DFT results

ClFeO3Sr2 (space group I4mm) by r²SCAN+U → calculated density 4.34 g/cc, decomposition energy ΔE_d (compound minus competing phases) 58 meV atom⁻¹
LaSe2Tl (space group R-3m) by r²SCAN+rVV10 → calculated density 6.57 g/cc, decomposition energy ΔE_d (compound minus competing phases) -4 meV atom⁻¹, energy of cohesion 4.64 eV atom⁻¹
BaHfSe3 (space group Pnma) by r²SCAN+rVV10 → calculated density 6.65 g/cc, decomposition energy ΔE_d (compound minus competing phases) 30 meV atom⁻¹, energy of cohesion 5.32 eV atom⁻¹
Br5CsHg2 (space group P2_1/m) by r²SCAN+rVV10 → calculated density 5.75 g/cc, decomposition energy ΔE_d (compound minus competing phases) -2 meV atom⁻¹, energy of cohesion 2.16 eV atom⁻¹
GeO2 (space group I-4) by PBE → calculated density 2.38 g/cc, decomposition energy ΔE_d (compound minus competing phases) 60 meV atom⁻¹, energy of cohesion 4.86 eV atom⁻¹; vs measured: GeO2 (phase not stated): density 4.25 g/cm³; GeO2 (rutile, P42/mnm): cohesive energy 340.9 kcal/mol
RbTe2V (space group P-3m1) by PBE → calculated density 5.15 g/cc, decomposition energy ΔE_d (compound minus competing phases) 37 meV atom⁻¹, energy of cohesion 3.30 eV atom⁻¹, electronic DOS g(E_F) 1.17 per eV per atom
OPb (space group P2_13) by r²SCAN+rVV10 → calculated density 9.76 g/cc, decomposition energy ΔE_d (compound minus competing phases) 52 meV atom⁻¹, energy of cohesion 4.19 eV atom⁻¹; vs measured: OPb (phase not stated): density 9.3 g/cm³; OPb (red, P4/nmm): cohesive energy 3.4214 eV per atom (0 K)
BF5Fe (space group C2/c) by r²SCAN+U → calculated density 2.93 g/cc, decomposition energy ΔE_d (compound minus competing phases) -41 meV atom⁻¹
BaLa2FeS5 (space group I4/mcm) by PBE → calculated density 4.85 g/cc, decomposition energy ΔE_d (compound minus competing phases) 37 meV atom⁻¹, energy of cohesion 5.19 eV atom⁻¹
F2Mg (space group Im-3m) by PBE → calculated density 1.06 g/cc, decomposition energy ΔE_d (compound minus competing phases) 140 meV atom⁻¹, energy of cohesion 4.65 eV atom⁻¹; vs measured: F2Mg (P42/mnm): cohesive energy 4.91 eV per atom (heats of formation); F2Mg (sellaite, P42/mnm): density 3.15 g/cm³ (specific gravity)
Th2UO6 (space group P-3m1) by r²SCAN+U → calculated density 10.27 g/cc, decomposition energy ΔE_d (compound minus competing phases) 9 meV atom⁻¹
Ba2O6PbW (space group C2/m) by r2SCAN → calculated density 7.83 g/cc, decomposition energy ΔE_d (compound minus competing phases) 62 meV atom⁻¹, energy of cohesion 5.74 eV atom⁻¹
ZrPd3 (space group Pm-3m) by r2SCAN → calculated density 10.66 g/cc, decomposition energy ΔE_d (compound minus competing phases) 27 meV atom⁻¹, energy of cohesion 5.32 eV atom⁻¹, electronic DOS g(E_F) 0.25 per eV per atom
zircon-type CrO4Y by r2SCAN → calculated density 4.31 g/cc, decomposition energy ΔE_d (compound minus competing phases) -20 meV atom⁻¹, energy of cohesion 6.00 eV atom⁻¹, electronic DOS g(E_F) 0.52 per eV per atom
beta-O5PV2 (space group I4_1/amd) by r2SCAN → calculated density 3.94 g/cc, decomposition energy ΔE_d (compound minus competing phases) -13 meV atom⁻¹, energy of cohesion 5.91 eV atom⁻¹, electronic DOS g(E_F) 0.13 per eV per atom
Ba2CrO4 (space group Cmce) by r²SCAN+U → calculated density 6.26 g/cc, decomposition energy ΔE_d (compound minus competing phases) 66 meV atom⁻¹
Ag4Al3Li3Pd2 (space group I4/mmm) by r2SCAN → calculated density 6.96 g/cc, energy of cohesion 3.35 eV atom⁻¹, electronic DOS g(E_F) 0.27 per eV per atom
AlCrTi (space group Imma) by r2SCAN → calculated density 4.45 g/cc, decomposition energy ΔE_d (compound minus competing phases) 105 meV atom⁻¹, energy of cohesion 4.11 eV atom⁻¹, electronic DOS g(E_F) 0.62 per eV per atom
Pd3Si5Sr2 (space group Ibam) by r2SCAN → calculated density 5.77 g/cc, decomposition energy ΔE_d (compound minus competing phases) -10 meV atom⁻¹, energy of cohesion 4.58 eV atom⁻¹, electronic DOS g(E_F) 0.33 per eV per atom
B4CdHgO8 (space group P-4) by r2SCAN → calculated density 6.08 g/cc, energy of cohesion 5.54 eV atom⁻¹
H8Rh3 (space group Cmmm) by r2SCAN → calculated density 5.63 g/cc, decomposition energy ΔE_d (compound minus competing phases) 214 meV atom⁻¹, energy of cohesion 3.00 eV atom⁻¹, electronic DOS g(E_F) 0.25 per eV per atom
Mn3CuP2 (space group P-4m2) by r2SCAN → calculated density 5.38 g/cc, energy of cohesion 3.80 eV atom⁻¹, electronic DOS g(E_F) 0.337 per eV per atom
BK3P2 (space group Immm) by PBE → calculated density 1.73 g/cc, decomposition energy ΔE_d (compound minus competing phases) 11 meV atom⁻¹, energy of cohesion 3.04 eV atom⁻¹; vs measured: BK3P2 (monoclinic): density 1.802 g/cm³ (single crystal, X-ray density)
P2PdRb2 (space group Cmcm) by r²SCAN+rVV10 → calculated density 4.01 g/cc, decomposition energy ΔE_d (compound minus competing phases) -93 meV atom⁻¹, energy of cohesion 3.26 eV atom⁻¹
B-type Nd2O3 (space group C2/m) by r2SCAN → calculated density 7.09 g/cc, decomposition energy ΔE_d (compound minus competing phases) 8 meV atom⁻¹; vs measured: Nd2O3 (P-3m1): density 7.2 g/cm³
Hf2TaCo2Si3 (space group Cmcm) by PBE → calculated density 10.43 g/cc, decomposition energy ΔE_d (compound minus competing phases) 9 meV atom⁻¹, energy of cohesion 6.37 eV atom⁻¹, electronic DOS g(E_F) 0.52 per eV per atom
half-Heusler IrSbTi (space group F-43m) by r2SCAN → calculated density 10.39 g/cc, decomposition energy ΔE_d (compound minus competing phases) -228 meV atom⁻¹, energy of cohesion 5.70 eV atom⁻¹
Rb2NbVBr6 (space group P-3m1) by r²SCAN+rVV10 → calculated density 4.45 g/cc, decomposition energy ΔE_d (compound minus competing phases) 57 meV atom⁻¹, energy of cohesion 3.68 eV atom⁻¹
FeSe (space group Pnma) by r²SCAN+rVV10 → calculated density 6.68 g/cc, decomposition energy ΔE_d (compound minus competing phases) 89 meV atom⁻¹, energy of cohesion 4.11 eV atom⁻¹, electronic DOS g(E_F) 0.11 per eV per atom; vs measured: FeSe (P4/nmm): density 6.7 g/cm³ (300 K), cohesive energy 707 kJ/mol (heats of formation)
η-AuSn4 (space group Ccce) by r2SCAN → calculated density 8.75 g/cc, decomposition energy ΔE_d (compound minus competing phases) 80 meV atom⁻¹, energy of cohesion 3.27 eV atom⁻¹, electronic DOS g(E_F) 0.43 per eV per atom; vs measured: AuSn4 (Aea2): density 8.931 g/cm³ (297.8 K, specific gravity of alloy at this composition)
KNiVO4 (space group Pna21) by r2SCAN → calculated density 3.36 g/cc, decomposition energy ΔE_d (compound minus competing phases) 71 meV atom⁻¹, energy of cohesion 5.18 eV atom⁻¹
Cr2CuNaS4 (space group Ima2) by r2SCAN → calculated density 3.91 g/cc, energy of cohesion 3.94 eV atom⁻¹